Cu2SiTe2Se (space group Cc) / r2SCAN+rVV10 / heat of formation: -0.14 eV atom⁻¹